Computed values

Task: estimate the v2-sregTM result for the (110) face of tetragonal Sc₃ZrPd₂ [P4/mmm, No. 123] (t_film = 9.3 Å).
Answer: WF 3.57 eV

Task: estimate the HSE06 hybrid DFT result for a (001) surface slab of HfNb₆Mo₂ (around 9 Å in thickness, indices relative to the ordered structure's axes, outermost Nb exchanged for V).
Answer: WF 3.66 eV

Task: estimate the DFT (PBEsol) result for the (001) face of orthorhombic CuPSe [Pnma, No. 62] (t_film = 10.7 Å).
Answer: WF 5.10 eV

Task: estimate the rev-vdW-DF2 result for a sheet of VSn2Se6 [P-31m] (2 layers).
Answer: WF 5.89 eV

Task: estimate the DFT (PBEsol) result for the (001) face of orthorhombic Mg₂YPd [Cmcm, No. 63] (t_film = 12.4 Å).
Answer: WF 3.24 eV

Task: estimate the DFT (PBEsol) result for the (100) face of monoclinic NiAl₂ [C2/m, No. 12] (t_film = 12.8 Å).
Answer: WF 4.46 eV

Task: estimate the optPBE-vdW result for the (11-20) face of rhombohedral Ti₄TaRu₃Cu₂ [R3m, No. 160] (t_film = 8.7 Å).
Answer: WF 4.45 eV

Q: What does BEEF-vdW give for the (10-11) face of rhombohedral Ru₄Ir [R-3m, No. 166] (t_film = 6.9 Å)?
A: The WF is 4.90 eV.

Task: estimate the DFT-LDA result for the (110) face of tetragonal TaWMo₂ [P4/mmm, No. 123] (t_film = 9.0 Å).
Answer: WF 4.47 eV

Task: estimate the DFT (PBEsol) result for the (10-10) face of hexagonal CaZnSn [P6₃mc, No. 186] (t_film = 16.0 Å).
Answer: WF 4.27 eV

Q: What does vdW-DF2 give for the (10-10) surface of Sc3Rh2PdGa3 [P-62m] (12.4 Å film)?
A: The WF is 4.18 eV.

Task: estimate the r2SCAN meta-GGA result for a two-dimensional crystal of monoclinic PtNb₂Te₆ [C2/m, No. 12] (1 ML).
Answer: WF 4.74 eV